Simulation summary

## β-Si3N4, C_Si defect, net spin 0 μB at charge 0 and 1 μB at charge -1
HISS results
remark: one charge is never the lowest (negative U); the carrier changes its orbital on the way; such barriers missed their lab check, and real ones can be far lower
Marcus-theory energy barrier to electron capture, initial charge 0: 0.00 eV
Marcus barrier for hole capture in charge state -1: 1.01 eV

## monoclinic ZrO2 [P21/c, no. 14], (Hf_Zr + La_Zr) complex, charge 0, spin 1/2, about C1 symmetry
r2SCAN on HSE06 geometries results
remark: a lower, rearranged state exists
N↑ − N↓ summed over all Hf atoms: -0.01 electrons
N↑ − N↓ summed over all La atoms: 0.02 electrons
N↑ − N↓ summed over all O atoms: 1.01 electrons
N↑ − N↓ summed over all Zr atoms: -0.02 electrons

## interstitial Rh in amorphous Si2N2O, Fermi level at mid-gap
PBEsol on r2SCAN geometries results
remark: not checked against measurements; a learned potential made the glass; no lower charge was tried
preferred charge state: -1 e

## gas-phase protolysis Ta((CH3)3CN)(N(CH3)2)3 + N2H4 → Ta((CH3)3CN)(N(CH3)2)2(NH2NH) + HN(CH3)2
ωB97X-D3(BJ) results
entropy change of the reaction at 298 K and 1 bar: 8.6 J/(mol K)
change in zero-point energy on reaction: 1.4 kJ/mol